Computed values

Task: estimate the LAK on r2SCAN geometries result for a Ga atom (with a share of the trapped electrons; neighbours O at 1.81, 1.91 and 1.96 Å; nearest metal In at 2.60 Å; 1.54 Å from the defect) at an O vacancy (charge 0; the missing O was bonded to 1 In and 2 Ga; nearest metals Ga at 1.5 Å, In at 1.7 Å, Ga at 2.5 Å, Zn at 3.3 Å and In at 3.4 Å) in InGaZnO4 in a low-density amorphous state at 5.53 g/cm³ (remark: such values missed their lab check; a learned potential made the glass).
Answer: quadrupole coupling C_Q of ⁷¹Ga -26.3 MHz and field-gradient asymmetry η 0.46

Q: What does rev-vdW-DF2 give for Mo(cyclo[CCHCHCHCH]) adsorbed on Mo/N-terminated β-Mo2N(001) (remark: this method missed its lab check)?
A: The formation energy (against Mo(s), CH4(g) and H2(g)) is 5.57 eV.

Q: What does HSE06 on r2SCAN geometries give for an O atom (bonded to 3 Ga; 3.89 Å from the defect) at interstitial H (charge -1; as H on metal; nearest metals Zn at 1.7 Å, Zn at 1.7 Å, Ga at 2.8 Å, Ga at 3.0 Å and Ga at 3.4 Å) in amorphous In-Ga-Zn-O (In:Ga:Zn = 1:3:2) (remark: such values missed their lab check; a learned potential made the glass; usually not the lowest form at this charge)?
A: The quadrupole coupling C_Q of ¹⁷O is 5.81 MHz.

Task: estimate the DFT (r2SCAN) result for near-interfacial nitrogen vacancy in the Al2O3/GaN(0001) system (6.2 Å into the GaN from interface 2, the N face, (000-1), of GaN against Al2O3, total charge +1, reaction: the N vacancy + H2 → 2 H on its cations) (remark: one path at one site in one model; only H's modes are counted; not checked against measurements).
Answer: zero-point correction to the forward barrier (with hydrogen) -0.088 eV, zero-point correction to the forward barrier (with deuterium) -0.063 eV, zero-point correction to the reverse barrier (with hydrogen) -0.024 eV, zero-point correction to the reverse barrier (with deuterium) -0.017 eV, zero-point correction to the reaction energy (with hydrogen) -0.064 eV and zero-point correction to the reaction energy (with deuterium) -0.045 eV

Task: estimate the DFT (r2SCAN) result for an O atom (bonded to 3 In and 1 Zn; 2.62 Å from the defect) at interstitial H (charge -1; as H on metal; nearest metals In at 1.8 Å, Zn at 1.9 Å, In at 2.5 Å, In at 2.8 Å and Zn at 2.8 Å) in amorphous In-Zn oxide (In:Zn = 1:1) (remark: such values missed their lab check; a learned potential made the glass; usually not the lowest form at this charge).
Answer: quadrupole coupling C_Q of ¹⁷O 2.43 MHz and field-gradient asymmetry η 0.77

Task: estimate the r2SCAN+rVV10//rev-vdW-DF2 result for CH3CH2CH2CH3 adsorbed on Pt(111) (remark: the same calculation in rev-vdW-DF2 missed its lab check on binding energies).
Answer: harmonic free energy of adsorption at 10 Pa (200 °C) 0.38 eV, harmonic free energy of adsorption at 10 Pa (300 °C) 0.61 eV and harmonic free energy of adsorption at 10 Pa (400 °C) 0.84 eV

Task: estimate the transition-state theory on optB88-vdW//r2SCAN+rVV10 result for the reaction O-H* + Si(nPr)(OMe)3 → O-Si(nPr)(OMe)2* + MeOH (Si(nPr)(OMe)3 = trimethoxy(propyl)silane) on amorphous HfO2 with 6.7 OH per nm² (1.19 nm² cell, gas at 10 Pa) (remark: r2SCAN+rVV10 missed its lab check on sticking probabilities; one patch of a glass that a learned potential made; other bonds change too).
Answer: log10 of the net rate per site in s⁻¹, ignoring competing reactions (150 °C) 2.6, log10 of the net rate per site in s⁻¹, ignoring competing reactions (250 °C) 1.8, log10 of the net rate per site in s⁻¹, ignoring competing reactions (350 °C) 0.6 and log10 of the net rate per site in s⁻¹, ignoring competing reactions (450 °C) -0.3

Task: estimate the DFT (PBEsol) result for B-substituted wurtzite GaN (4.17% cation-site substitution) ((0001)-oriented film at +2% biaxial strain, single Ga46B2N48 special quasirandom structure, monodomain) (remark: not checked against measurements).
Answer: piezoelectric constant e33 0.96 C/m², piezoelectric constant e31 -0.22 C/m², piezoelectric constant e15 -0.16 C/m² and piezoelectric constant e31,f of a clamped film -0.46 C/m²